crystal & symmetry & theory & result \\
\hline
SnLaO & P4/nmm & r2SCAN meta-GGA & elongation of the equilibrium shape 1.16; flatness of the equilibrium shape 1; mean surface energy of the equilibrium shape 0.67 J/m²; formation energy of a 5 nm particle -2.186 eV per atom; sphericity of the equilibrium shape 0.92; share of the equilibrium shape on {001} 0.0 % \\
Zn2Ba5 & C2/c & r2SCAN+rVV10 & elongation of the equilibrium shape 1.01; flatness of the equilibrium shape 1.02; share of the equilibrium shape on its main form of face 14 %; mean surface energy of the equilibrium shape 0.46 J/m²; formation energy of a 5 nm particle 0.086 eV per atom; sphericity of the equilibrium shape 0.96 \\
Sc5Sb4S & I4/mmm & r2SCAN+rVV10 & elongation of the equilibrium shape 1.01; flatness of the equilibrium shape 1; share of the equilibrium shape on its main form of face 67 %; mean surface energy of the equilibrium shape 0.632 J/m²; formation energy of a 5 nm particle -1.146 eV per atom; sphericity of the equilibrium shape 0.81 \\
NaKO & P4/nmm & r2SCAN+rVV10 & elongation of the equilibrium shape 1; flatness of the equilibrium shape 1.27; mean surface energy of the equilibrium shape 0.50 J/m²; formation energy of a 5 nm particle -1.237 eV per atom; sphericity of the equilibrium shape 0.903 \\
HfZr4N5 & I4/m & r2SCAN meta-GGA & elongation of the equilibrium shape 1; flatness of the equilibrium shape 1; mean surface energy of the equilibrium shape 1.59 J/m²; formation energy of a 5 nm particle -1.763 eV per atom; sphericity of the equilibrium shape 0.81 \\
Sn3Te4 & R-3m & r2SCAN+rVV10 & elongation of the equilibrium shape 1; flatness of the equilibrium shape 2.155; share of the equilibrium shape on its main form of face 42 %; mean surface energy of the equilibrium shape 0.29 J/m²; formation energy of a 5 nm particle -0.169 eV per atom; sphericity of the equilibrium shape 0.84 \\
ZrHf2N2 & R-3m & r2SCAN meta-GGA & elongation of the equilibrium shape 1.13; flatness of the equilibrium shape 1; share of the equilibrium shape on its main form of face 94 %; mean surface energy of the equilibrium shape 1.755 J/m²; formation energy of a 5 nm particle -1.391 eV per atom; sphericity of the equilibrium shape 0.83 \\
α-molybdenum digermanide & - & r2SCAN meta-GGA & elongation of the equilibrium shape 1.06; flatness of the equilibrium shape 1.07; share of the equilibrium shape on its main form of face 26 %; mean surface energy of the equilibrium shape 1.81 J/m²; formation energy of a 5 nm particle 0.078 eV per atom; sphericity of the equilibrium shape 0.96 \\
Mn5Ge & Cmmm & r2SCAN meta-GGA & elongation of the equilibrium shape 1.03; flatness of the equilibrium shape 1; mean surface energy of the equilibrium shape 1.43 J/m²; formation energy of a 5 nm particle 0.074 eV per atom; sphericity of the equilibrium shape 0.93 \\
Ti4AlGe7 & I-4m2 & r2SCAN+rVV10 & elongation of the equilibrium shape 1; flatness of the equilibrium shape 1.09; share of the equilibrium shape on its main form of face 32.6 %; mean surface energy of the equilibrium shape 1.57 J/m²; formation energy of a 5 nm particle -0.286 eV per atom; sphericity of the equilibrium shape 0.95 \\
MoHfSi & Pnma & r2SCAN meta-GGA & elongation of the equilibrium shape 1.04; flatness of the equilibrium shape 1.003; share of the equilibrium shape on its main form of face 35 %; mean surface energy of the equilibrium shape 2.46 J/m²; formation energy of a 5 nm particle -0.419 eV per atom; sphericity of the equilibrium shape 0.94 \\
Ta2Sr4O9 & P-3c1 & r2SCAN+rVV10 & elongation of the equilibrium shape 1; flatness of the equilibrium shape 1.31; share of the equilibrium shape on its main form of face 42 %; mean surface energy of the equilibrium shape 0.99 J/m²; formation energy of a 5 nm particle -3.156 eV per atom \\
orthorhombic tricopper germanide & - & r2SCAN meta-GGA & elongation of the equilibrium shape 1.07; flatness of the equilibrium shape 1; mean surface energy of the equilibrium shape 1.126 J/m²; formation energy of a 5 nm particle 0.126 eV per atom; sphericity of the equilibrium shape 0.93 \\
A15 IrNb3 & - & r2SCAN meta-GGA & elongation of the equilibrium shape 1; flatness of the equilibrium shape 1; mean surface energy of the equilibrium shape 2.827 J/m²; formation energy of a 5 nm particle -0.121 eV per atom; sphericity of the equilibrium shape 0.99 \\
Zr3NaTe6 & P-3m1 & r2SCAN+rVV10 & elongation of the equilibrium shape 1; flatness of the equilibrium shape 2.82; share of the equilibrium shape on its main form of face 55 %; mean surface energy of the equilibrium shape 0.35 J/m²; formation energy of a 5 nm particle -0.984 eV per atom; sphericity of the equilibrium shape 0.77 \\
Cu2GeTe2S & Imm2 & r2SCAN+rVV10 & elongation of the equilibrium shape 1.03; flatness of the equilibrium shape 1.028; share of the equilibrium shape on its main form of face 28 %; mean surface energy of the equilibrium shape 0.45 J/m²; formation energy of a 5 nm particle -0.073 eV per atom; sphericity of the equilibrium shape 0.91 \\